Si₂Cl₆ on amorphous HfO₂ bearing 6.7 nm⁻² F (adsorbed as the whole molecule, 0.84 per square nanometre) was studied in r2SCAN+rVV10 (remark: one small patch, and a learned potential made the glass; the surface is metastable, as it has a lower form; at best metastable, as a reacted form is lower in r2SCAN+rVV10), where its Bader net charge on the adsorbed molecule or its fragments equals 0.07 e and its shift in the local vacuum level above the surface upon adsorption equals -0.52 eV.